Computed values

Task: estimate the r²SCAN result for Ni₂LaCaSi₄ in Amm2.
Answer: longest Si bond length in the first coordination shell 2.427 Å

Q: What does r²SCAN give for CoMnLa₂Si₆ in Amm2?
A: The longest Si bond length in the first coordination shell is 2.309 Å.

Q: What does PBEsol give for Si₅C₃ in Amm2 (at 16 GPa)?
A: The longest Si bond length in the first coordination shell is 1.932 Å and the volume change is -9.165 %.

Q: What does r²SCAN give for PbSi₇C₂Ge₆ in Imm2 (+0.8% uniaxial strain along [001])?
A: The longest Si bond length in the first coordination shell is 2.318 Å and the average transverse strain is -0.255 %.

Task: estimate the HSE06 result for VHfSi₂O₇ in C2 (at 4.5 GPa).
Answer: longest Si bond length in the first coordination shell 1.627 Å and volume change -2.640 %

Q: What does r²SCAN give for Cu₂SiSe₃ in Imm2 (at 1 GPa)?
A: The longest Si bond length in the first coordination shell is 2.416 Å and the volume change is -1.337 %.

Task: estimate the r2SCAN+D3(BJ) result for CuSiO3 in Pmma (remark: not the ground state).
Answer: longest Si bond length in the first coordination shell 1.661 Å

Q: What does r²SCAN give for C49 ZrSi₂ (at 3 GPa)?
A: The longest Si bond length in the first coordination shell is 2.954 Å and the volume change is -2.249 %.

Task: estimate the r²SCAN result for Sn3SiGe4 in Amm2 (-0.5% biaxial strain in the (100) plane).
Answer: longest Si bond length in the first coordination shell 2.594 Å and ε_zz (z normal to the (100) plane) 0.278 %

Task: estimate the r²SCAN result for Sn₅GeSi₃C₃ in Cm (+1% biaxial strain in the (010) plane).
Answer: longest Si bond length in the first coordination shell 2.639 Å and ε_zz (z normal to the (010) plane) -0.530 %

Q: What does HSE06+D3 give for HP1-SiS₂ in P2₁/c (+2.4% uniaxial strain along [010])?
A: The longest Si bond length in the first coordination shell is 2.134 Å.

Task: estimate the r²SCAN result for InCoSi in P2₁/m (+1% biaxial strain in the (010) plane).
Answer: longest Si bond length in the first coordination shell 2.534 Å and ε_zz (z normal to the (010) plane) -0.927 %